Calculated properties

1. NaZrS2 (R-3m): r2SCAN-L (remark: doubtful: it includes the strain energy of another functional's geometry) energy of formation -1.70 eV per atom
2. AgAlSe2 (Pna21): DFT (r2SCAN) energy of formation -0.74 eV per atom
3. LiGaS2 (I-42d): hybrid DFT (HSE06) energy of formation -1.15 eV per atom
4. ordered Zr0.5Ti0.5MoC2 (C2/m): DFT (PBEsol) energy of formation -0.50 eV per atom
5. ordered inverse spinel Zn2TiO4: DFT (r2SCAN) energy of formation -2.36 eV per atom [experiment: formation enthalpy = -1649.8 kJ/mol (tetragonal, 298 K)]
6. BaCu2Se2 (Pnma): hybrid DFT (HSE06) energy of formation -1.11 eV per atom
7. CsTlTcFCl5 (Imm2): r2SCAN+SOC energy of formation -1.43 eV per atom
8. Li6TaBiO8 (Fmm2): SCAN (remark: doubtful: it includes the strain energy of another functional's geometry) energy of formation -2.20 eV per atom
9. V8Ir (I4/mmm): hybrid DFT (HSE06) (remark: doubtful: it includes the strain energy of another functional's geometry) energy of formation -0.29 eV per atom
10. Ba3Ru2ZnO9 (P-3m1): DFT (PBEsol) energy of formation -1.91 eV per atom
11. Mn4Rh8Al3Si (Pm-3m): SevenNet-0 (machine-learned potential) energy of formation -0.67 eV per atom
12. Co2Cu4AgAl (Pmm2): MACE-MPA-0 (machine-learned potential) energy of formation 0.06 eV per atom
13. Mo2As3 (P21/m): DFT (PBEsol) energy of formation -0.25 eV per atom
14. BaAuSn (Imm2): DFT (r2SCAN) energy of formation -0.81 eV per atom
15. ScGa2AlO6 (C2/c): DFT-LDA (remark: doubtful: it includes the strain energy of another functional's geometry) energy of formation -2.85 eV per atom
16. TaTi3Ru2Rh2Co4Al4 (Fmm2): SCAN+rVV10 (remark: doubtful: it includes the strain energy of another functional's geometry) energy of formation -0.81 eV per atom
17. LuAgTe2 (P-421m): hybrid DFT (HSE06) energy of formation -1.06 eV per atom
18. MgCu9Sn2 (R-3m): vdW-DF3-opt1 energy of formation 0.00 eV per atom
19. RbKLiAs (P21/m): MACE-MPA-0 (machine-learned potential) energy of formation -0.42 eV per atom
20. CaNi2Ga2 (P4/nmm): WC energy of formation -0.44 eV per atom
21. Ti2Ni2Sn (P42/mnm): GAM (remark: doubtful: it includes the strain energy of another functional's geometry) energy of formation -0.43 eV per atom
22. SbSe2 (R-3m): rVV10 energy of formation -0.12 eV per atom
23. Hg7Se2Te5 (Cm): DFT-LDA energy of formation -0.16 eV per atom
24. ordered Ba0.5Sr0.5LaAl2O6 (I4/mmm): DFT (r2SCAN) energy of formation -3.27 eV per atom